| formula | symmetry | case | functional | remark | result |
|---|---|---|---|---|---|
| non-crystalline In–Ga–Zn oxide with [In]:[Ga]:[Zn] = 3:2:1 | - | O atom (neighbours In at 2.08 Å (which has 4 O), In at 2.10 Å (6 O), In at 2.11 Å (5 O), In at 2.23 Å (6 O); 2.82 Å from the defect) at an O vacancy (charge +2; the missing O was bonded to 4 In; nearest metals In at 2.4 Å, In at 2.6 Å, In at 2.6 Å, In at 2.7 Å and Ga at 3.8 Å), broadening = 1 eV, energy calibrated to expt. ZnO peak | r2SCAN with a full core hole | such values missed their lab check; a learned potential made the glass | E_onset (O K-edge, σ = 0.25 Mb) 531.73 eV; center of gravity of the O K-edge absorption from 528 to 548 eV 538.66 eV; position of the 1st of 4 absorption peaks at the O K edge 534.2 eV; O K-edge photoabsorption peak location (no. 2 of 4) 536.1 eV; position of the 3rd of 4 oxygen K-edge X-ray absorption peaks 537.4 eV; O K-edge XANES peak energy (peak 4 of 4) 540.3 eV |
| cubic ordered AlSb0.75As0.25 | P-43m | substitutional F on the Sb site, chemically ordered alloy | r2SCAN+rVV10 | - | distance between F and its nearest neighbor Al in the 0 charge state 1.88 Å; off-centre displacement of the F atom at charge 0 1.40 Å; distance between F and its nearest neighbor Al in the -2 charge state 1.79 Å; off-centre displacement of the F atom at charge -2 1.36 Å |
| a-SiO2 (free OH areal density 1.4 nm⁻²) | - | one impact of a neutral 25 eV Ne atom, incident along the normal, aimed at a point 0.1 Å from the highest Si atom, on a line that passes 1.28 Å from O at the top and 1.96 Å from H 0.1 Å above the top, slab at 0 K, at the moment of the greatest force on the projectile | r2SCAN molecular dynamics | one trajectory, not a mean; a learned potential made the glass | force on the bombarding species 41.4 eV/Å; instantaneous distance of the projectile from the nearest silicon atom 1.25 Å; height of the topmost host atom minus that of the projectile -0.16 Å |
| GaN(10-10), with one NH2 on each top Ga and one H on each top N | - | band of the rock of NH2 bonded to Ga and Hf (one mode per cell) at the reacting site after the step N-H* + HfCl4 → N-HfCl3* + HCl, 1.0 nm² cell | PBEsol | the product may have lower forms | harmonic frequency 566 cm⁻¹ |